Computed values

optB88-vdW//r2SCAN+rVV10 predicts that the reaction Ru(tmm)(CO)3 → Ru(tmm)(CO)2* + CO (Ru(tmm)(CO)3 = tricarbonyl(trimethylenemethane)ruthenium) at a full inhibitor layer of pyridine (bound by pyridine → C5H4N* + H*; 2.0 per nm²) on amorphous MoO3 slab with a surface OH density of 4.1 per nm², modeling the native oxide on molybdenum (slab cell with a surface area of 1.46 nm²) (remark: not checked against measurements; a structure isn't fully relaxed; its electronic state is in doubt; one patch of a glass that a learned potential made) has an energy barrier with respect to the adsorbed state of 1.62 eV.
r2SCAN+rVV10 predicts that the reaction [C6H6N]* + Hf(MeCp)2Me2 → Me* + [C6H6N]Hf(MeCp)2Me (Hf(MeCp)2Me2 = dimethylbis(methylcyclopentadienyl)hafnium) at a full inhibitor layer of aniline (bound by aniline → C6H6N* + ½ H2; 5.4 per nm²) on Cu(111) (clean surface) (slab cell with a surface area of 1.48 nm²) (remark: a surface atom is drawn up, over an unknown barrier; an inhibitor lifts off the surface, over an unknown barrier; an unconfirmed saddle) has a TS bond length of the reacting Hf–N pair of 3.19 Å, a TS bond length of the reacting Hf–C pair of 3.25 Å, a TS bond length of the reacting C–Cu pair of 1.89 Å and a TS bond length of the reacting N–Cu pair of 1.83 Å.